{"compound": "TiN(100) (clean surface)", "system": "MoF6 adsorbed on a full inhibitor layer of ethanol (bound by EtOH → C2H5O* + ½ H2; 6.7 per nm²), 1.78 nm² cell", "method": "r2SCAN+rVV10", "remark": "it binds more strongly between the inhibitors; its electronic state is in doubt; the adsorbed precursor is ionized, so this holds only at about one per cell", "shortest distance from the molecule's F to an inhibitor's H [Å]": 2.17, "height of the precursor's Mo above the undisturbed layer's top heavy atom [Å]": 2.3, "net Bader charge of the adsorbed molecule [e]": -0.81}